Calculations on an a-Ta0.8Al0.2O2.3 gate dielectric on 4H-SiC with r2SCAN with hybrid band edges (remark: a learned potential made the glass; this method failed a lab check: barrier for electrons) yield a ΔEc (Ta0.8Al0.2O2.3 minus 4H-SiC) of 0.256 eV.

Calculations on cubic LaSe(100) on tetragonal SnO2(100) with r2SCAN+rVV10 yield a minimum interfacial distance of 2.08 Å and an interface dipole potential step ΔV of -3.29 eV.

With r2SCAN+rVV10 with HSE06 band edges, we obtain for Cmcm Fe3Al2Si4(001) on Fm-3m ZrO2(111) (remark: this method failed a lab check: a barrier's change between two metals on one substrate) an n-type SBH of 1.21 eV and a p-type SBH of 3.78 eV.

Calculations on a hexagonal WS2(0001)/benitoite-type BaTiSi3O9(0001) heterostructure with r2SCAN+rVV10 with HSE06 band edges yield a VBO (WS2 relative to BaTiSi3O9) of 2.27 eV and a CBO (WS2 relative to BaTiSi3O9) of -1.30 eV.

With r2SCAN+rVV10, we obtain for hexagonal HfB2(10-11) on zinc-blende AlSb(110) a minimum interfacial distance of 2.09 Å and an interface dipole potential step ΔV of 0.06 eV.

Calculations on the β-Ga2O3(100)/TiC interface with DFT (r2SCAN) yield an interface energy of -1.73 J m⁻².

With DFT (r2SCAN), we obtain for the Si(111)/Y3Si5 interface, with interfacial S an interface energy of -0.07 J m⁻².

Calculations on N in place of Ge or Si at the interface of Si on Si0.75Ge0.25(001) (0.83×10¹⁴ per cm²) with DFT (r2SCAN) (remark: another sort of site lies lower; the alloy is an ordered stand-in; a nearly equal site gives another shift) yield a bulk-to-interface segregation energy ΔE_seg (Si0.75Ge0.25 bulk reference) of 0.02 eV, an impurity energy at the interface relative to the Si interior of -0.12 eV and a change in band lineup (Si minus Si0.75Ge0.25) of -0.01 eV.